Simulation summary

The reaction O-H* + MoO2Cl2 → O-MoO2Cl* + HCl at a full inhibitor layer of trimethoxy(propyl)silane (bound by Si(nPr)(OMe)3 + H* → SiC5H13O2* + CH4O; 2.0 per nm²), less one molecule per cell, on amorphous TiO2 surface with an OH density of 4.1 nm⁻² (1.46 nm² cell, gas at 10 Pa) was studied in transition-state theory on HSE06-D3(BJ)//r2SCAN+rVV10 (remark: not checked against measurements; one patch of a glass that a learned potential made; with estimated vibrations), where its log10 of the net rate per site in s⁻¹, ignoring competing reactions (250 °C) equals 2.0, its log10 of the net rate per site in s⁻¹, ignoring competing reactions (400 °C) equals 2.1 and its log10 of the net rate per site in s⁻¹, ignoring competing reactions (550 °C) equals 1.6.